1. BaSe3 in Cmcm: vdW-DF3-opt1 (remark: doubtful: it includes the strain energy of another functional's geometry) formation energy per atom -1.01 eV/atom
2. Ba4Sn3Ge9 in No. 8: DFT-r2SCAN (remark: doubtful: it includes the strain energy of another functional's geometry) formation energy per atom -0.33 eV/atom
3. Y5SbBi4 in I4/m: OFR2 (remark: doubtful: it includes the strain energy of another functional's geometry) formation energy per atom -1.10 eV/atom
4. Cs2Rb2Na8As3P in No. 42: DFT-HSE06 formation energy per atom -0.40 eV/atom
5. Mn3Al3SiGe2 in Fmm2: SevenNet-0 (machine-learned potential) formation energy per atom -0.26 eV/atom
6. Ag4Zn3 in No. 139: DFT-HSE06 (remark: doubtful: it includes the strain energy of another functional's geometry) formation energy per atom -0.02 eV/atom
7. MgCdSSe in No. 123: DFT (LDA) (remark: doubtful: it includes the strain energy of another functional's geometry) formation energy per atom -0.94 eV/atom
8. Ti2ZrS3Se3 in No. 146: rev-vdW-DF2 formation energy per atom -1.38 eV/atom
9. Hf2TiTe6 in No. 148: rMS-RPBEl (remark: doubtful: it includes the strain energy of another functional's geometry) formation energy per atom -0.78 eV/atom
10. CaYZn4 in No. 71: DFT (LDA) (remark: doubtful: it includes the strain energy of another functional's geometry) formation energy per atom -0.34 eV/atom
11. SrNi4In2 in No. 140: vdW-DF-cx (remark: doubtful: it includes the strain energy of another functional's geometry) formation energy per atom -0.15 eV/atom
12. Hf3PtS8 in No. 10: optB88-vdW (remark: doubtful: it includes the strain energy of another functional's geometry) formation energy per atom -1.51 eV/atom